thiophene adsorbed on amorphous SiO2 with 2.1 OSiMe3 and 2.1 OH per nm², not dissociated, surface concentration 0.69E14 cm-2 by r2SCAN+rVV10 (remark: one small patch, and a learned potential made the glass; the surface is metastable, as it has a lower form) -> adsorption-induced deformation energy of the surface 0.02 eV, distortion energy of the adsorbate, E_dist,ads 0.00 eV, ΔE_int of the deformed adsorbate and slab -0.51 eV, dispersion component of the adsorption energy from the nonlocal correlation functional -0.33 eV